First-principles data

compound & symmetry & theory & remark & net spin moment [Bohr magnetons per atom] \\
\hline
BaZnSiO₄ & P6₃, No. 173 & r2SCANh & - & 0.00 \\
Pb₂Au₃I₁₃ & R3̄, No. 148 & DFT (PBE) & - & 0.00 \\
CdMn₃S₄ & Pmn2₁, No. 31 & DFT (r2SCAN) & the magnetic order is undecided & 0.00 \\
Ni₂TiGe & Fm3̄m, No. 225 & DFT (r2SCAN) & - & 0.00 \\